DFT results

* amorphous indium-gallium oxide (1:5 In:Ga), mean spectrum of 8 random O atoms, pristine, quenched model 6, 1 eV broadening, energies calibrated against the measured ZnO peak: r2SCAN with a full core hole (remark: not checked against measurements; a learned potential made the glass) height of the only peak in the O K-edge absorption cross-section 1.12 Mb
* one Sc atom on a free-standing octahedral (1T) TiS2 monolayer missing one S atom from the upper face and a nearest S atom from the lower face: RPBE on r2SCAN+rVV10 geometries (remark: the same calculation in r2SCAN+rVV10 missed its lab check; the empty opening is metastable) energy at the penetration transition state, referenced to the free atom -3.70 eV, ETS for penetration vs. adatom on the pristine sheet 1.85 eV
* the aqueous cleavage of the Ge-Ge bond of GeH2-Ge on an edge of a ten-atom cage cut from germanium and capped with H, as on a (100) face (a cluster model of germanium) by HF, 3 further explicit waters, etchant at 1 mol/L, direct path with no adduct: PBE0-D3(BJ)/SMD//B3LYP-D4 (remark: this method missed its lab check; ωB97M-V's barriers for Ge and SiGe are far above those from measured etch rates) Gibbs energy of activation at 25 °C taken as the largest increase from the reactants or any preceding minimum 167.3 kJ/mol, per-bond log10 TST rate (rate in s⁻¹) for 1 M etchant at T = 25 °C -16.5
* O vacancy with added H and F near the interface of Al2O3 on GaN(0001), a-Al2O3/GaN(0001) Ga-face, interface 1, 0.8 Å into the a-Al2O3: HISS (remark: one site in one model; a lower structure may be missing; not checked against measurements) passivation reaction energy (negative if exothermic) exchanging atoms with H2 molecules and F2 molecules at a Fermi level at mid-gap of GaN -5.68 eV, passivation reaction energy (negative if exothermic) from HF (Fermi level at mid-gap of GaN) -2.64 eV
* cassiterite (SnO2), arsenic substituting for oxygen, q = +5, As relaxed off-site to a vacancy–interstitial-like geometry, no electron–phonon scattering, defect density 1e20 cm⁻³, T = 300 K, relaxation time approximation: r2SCAN + T-matrix and Boltzmann transport (remark: this method missed its lab check on dopants that give free carriers; the defect's scattering is probably a little low; its structure depends on the supercell's size) phonon frequency at 50% cumulative lattice thermal conductivity 1.8 THz, phonon mean free path at 50% cumulative thermal conductivity 63 nm
* amorphous phase of In-Ga-Zn-O with 5:1:3 cation stoichiometry, In atom (bonded to 6 O; 3.31 Å from the defect) at an O vacancy (charge +2; the missing O was bonded to 2 In and 2 Zn; nearest metals In at 2.1 Å, Zn at 2.4 Å, In at 2.5 Å, Zn at 2.7 Å and Zn at 2.9 Å): LAK on r2SCAN geometries (remark: such values missed their lab check, which had only other elements; a learned potential made the glass; includes a lasting rearrangement of the glass) ¹¹⁵In nuclear quadrupole coupling constant (C_Q) -167 MHz
* HfSiO4 (I41/amd, #141), boron substituting for silicon neighboring titanium substituting for hafnium, charge 0, spin 1/2, about Cs symmetry, nucleus: Ti with 8 O at 1.98 to 2.28 Å, part of the defect, 2.03 Å from the atom with the most spin: HSE06 hybrid DFT (remark: transition-metal guests' couplings missed their lab check; a lower, rearranged state exists; much of the isotropic part may be the PAW potential's error; the orbital term is left out, and may be large) isotropic HFCC of titanium-47 3.41 MHz
* GaF3 (bulk) (R-3c), etch reaction GaF3(s) + 3 CH3SH(g) → Ga(SCH3)3(g) + 3 HF(g): ωB97M-V//r2SCAN+rVV10 (remark: only r2SCAN+rVV10 has a lab check's verdict) energy change of the overall reaction per etched atom 2.32 eV
* ferroelectric Pca2_1 Hf0.5Zr0.5O2(001) film sandwiched between W(110) electrodes under short-circuit conditions, 8 cation planes thick, ordered alloy, bcc W strained to fit the film, abrupt single-domain model, polarization counted from cubic fluorite, with Zr in place of all the outermost cations at its top interface, polarized toward the top interface: TASK on r2SCAN+rVV10 geometries (remark: the same calculation in HSE06 missed its lab check) electron injection barrier at the electrode from which the polarization points away 1.90 eV, Φn (P pointing toward the interface) 2.48 eV, hole injection barrier at the electrode from which the polarization points away 3.45 eV, hole barrier height for polarization directed toward the interface 2.88 eV
* NiSi (Pnma, #62), potassium substituting for silicon: RPBE on r2SCAN geometries (remark: not checked against measurements) dissolution energy of K with elemental bulk K and Si as reference states 4.64 eV
* amorphous phase of In-Ga-Zn-O with 3:2:1 cation stoichiometry, In atom (bonded to 5 O; 3.61 Å from the defect) at an O vacancy (charge +2; the missing O was bonded to 1 In, 1 Ga and 2 Zn; nearest metals In at 2.2 Å, Zn at 2.3 Å, Ga at 2.5 Å, Zn at 2.6 Å and In at 3.6 Å): HSE06 on r2SCAN geometries (remark: such values missed their lab check, which had only other elements; a learned potential made the glass; includes a lasting rearrangement of the glass) ¹¹⁵In nuclear quadrupole coupling constant (C_Q) -184 MHz
* Mo3Si (Pm-3n, #223), one added atom of molybdenum, Si-site kick-out, with the displaced Si kept in the cell: PBEsol + dilute-defect thermodynamics (remark: not checked against measurements) E_f,eff (low T, stoichiometric composition) 7.90 eV